Computed values

| compound | system | functional | remark | result |
|---|---|---|---|---|
| TiSi(210) surface step from NH<sub>3</sub>* + I* to NH<sub>2</sub>* + HI* (reaction on the Si-terminated slab, bulk cell b < c < a) | - | harmonic transition-state theory on RPBE//rev-vdW-DF2 | - | log10 of the reverse reaction rate per site in s⁻¹ at unit coverages and 300 °C 11.5 |
| the reaction MoH2(Cp)* → MoH(Cp)* + H* on Si-terminated tetragonal MoSi2(112) | - | harmonic transition-state theory on RPBE//rev-vdW-DF2 | - | log10 of the reverse reaction rate per site in s⁻¹ at unit coverages and 300 °C 4.0 |
| Si–Cl bond scission (SiCl* → Cl* + Si*) on Si-terminated C54-TiSi<sub>2</sub>(111) | - | harmonic transition-state theory on rev-vdW-DF2 | this method missed its lab check on barriers; the surface itself rearranges | log10 of the reverse reaction rate per site in s⁻¹ at unit coverages and 300 °C 9.5 |
| reaction Ru(CH2CHCHCH2)(PhEt)* + O* → Ru(cyclo[C(CH2CH2)CHCHCHCHCH])(CH2CHCHCH2)* + OH* on Ru(10-15) | PhEt: ethylbenzene | harmonic transition-state theory on r2SCAN+rVV10//rev-vdW-DF2 | the same calculation in rev-vdW-DF2 missed its lab check on barriers; a bond is so stretched that an adsorbate may be little more than its pieces; only an estimate, as no saddle converged; further bonds break past the saddle | log10 of the reverse reaction rate per site in s⁻¹ at unit coverages and 300 °C -12.0 |
| the reaction cyclo[C(CCH)CCHCHCHCH]* → cyclo[C(C)CCHCHCHCH]* + CH* on Mo(110) precovered with 10.7 O per nm² | 1.12 nm² cell | harmonic transition-state theory on optB88-vdW//rev-vdW-DF2 | the same calculation in rev-vdW-DF2 missed its lab check on clean surfaces' barriers; the layer has a lower arrangement that the search missed; the barrier may be too high, as the path starts above the reactants' lowest state; the layer rearranges into a higher form than its reference, and a lower one may exist | log10 of the reverse reaction rate per site in s⁻¹ at unit coverages and 300 °C -0.2 |
| surface step Al(Me-amd)I2* → AlI<sub>2</sub>* + Me-amd* on the Al/Ir-terminated IrAl(110) surface | Me-amd: N,N'-dimethylacetamidinate | harmonic transition-state theory on rev-vdW-DF2 | this method missed its lab check on barriers | log10 of the reverse reaction rate per site in s⁻¹ at unit coverages and 300 °C 11.9; common logarithm of the reaction probability per molecule striking the surface from the gas at 300 °C 0.0 |
| reaction Co(CO)* → Co* + CO* on Co/Si-terminated CoSi(100) precovered with 13.7 Si per nm² | 1.17 nm² cell | harmonic transition-state theory on RPBE//rev-vdW-DF2 | an adsorbed state may be short-lived; the barrier may be too high, as the path starts above the reactants' lowest state; the saddle has no imaginary mode on a rigid slab | log10 of the reverse reaction rate per site in s⁻¹ at unit coverages and 300 °C 9.5 |
| reaction Ir(acac)3* → Ir(CH3C(O)CC(CH3)O)(acac)2* + H* on Ir(111) precovered with 23.6 B per nm² | 1.61 nm² cell, acac: acetylacetonate | harmonic transition-state theory on RPBE//rev-vdW-DF2 | the surface itself rearranges; the layer rearranges into a higher form than its reference, and a lower one may exist; the search may have missed a lower arrangement of the layer | log10 of the reverse reaction rate per site in s⁻¹ at unit coverages and 300 °C -6.8 |
| the reaction Al(N(CH3)2)3* + RhF6* → Al(N(CH3)2)3F* + RhF5* on Al/Rh-terminated RhAl(110) | - | harmonic transition-state theory on r2SCAN+rVV10//rev-vdW-DF2 | the same calculation in rev-vdW-DF2 missed its lab check on barriers; the path may rise further; only an estimate, as no saddle converged; further bonds break past the saddle | log10 of the reverse reaction rate per site in s⁻¹ at unit coverages and 300 °C -21.7 |
| SiH<sub>2</sub>I<sub>2</sub>* → SiHI<sub>2</sub>* + H* on Si-terminated HfSi(210) (b < c < a) | - | harmonic transition-state theory on r2SCAN+rVV10//rev-vdW-DF2 | the same calculation in rev-vdW-DF2 missed its lab check on barriers; an adsorbate has partly split; it probably has a faster way to split | log10 of the reverse reaction rate per site in s⁻¹ at unit coverages and 300 °C 8.0 |
| reaction SiH3OC(CH3)(CHC(CH3)(O))* → acac* + SiH3* on Sc/Si-terminated ScSi(010) (axes c < a < b) | acac: acetylacetonate | harmonic transition-state theory on optB88-vdW//rev-vdW-DF2 | the same calculation in rev-vdW-DF2 missed its lab check on barriers; the program warned about an electronic state; it probably has a faster way to split | log10 of the reverse reaction rate per site in s⁻¹ at unit coverages and 300 °C 5.3; common logarithm of the reaction probability per molecule striking the surface from the gas at 300 °C 0.0 |
| CH<sub>2</sub>OH(a) → CH<sub>2</sub>(a) + OH(a) at the Si-terminated WSi<sub>2</sub>(112) surface, tetragonal polymorph | - | harmonic transition-state theory on RPBE//rev-vdW-DF2 | the surface itself rearranges | log10 of the reverse reaction rate per site in s⁻¹ at unit coverages and 300 °C -8.6 |